r2SCAN on HSE06 geometries predicts that a defect pair of an O vacancy defect and Y replacing Al (Vac_O–Y_Al) in corundum (aluminum oxide) (charge -1, spin 1/2, about C1 symmetry, nucleus: O with 4 Al at 1.83 to 1.98 Å, 3.15 Å from the atom with the most spin) (remark: in a test radical the isotropic part was over 25% off the all-electron value) has a ¹⁷O A_iso of -43.4 MHz and an anisotropic part b of the ¹⁷O hyperfine interaction (A∥ = a_iso + 2b) of -3.96 MHz.

r2SCAN on HSE06 geometries predicts that Se replacing O (Se_O) in monoclinic hafnia (space group P2_1/c) (charge +1, spin 1/2, on the O site with 3 Hf at a mean 2.08 Å, about C1 symmetry, nucleus: O with 3 Hf at 2.05 to 2.25 Å, 2.44 Å from the atom with the most spin) (remark: this charge is never the stable one; in a test radical the isotropic part was over 25% off the all-electron value) has a ¹⁷O A_iso of -52.4 MHz and an anisotropic part b of the ¹⁷O hyperfine interaction (A∥ = a_iso + 2b) of -34.6 MHz.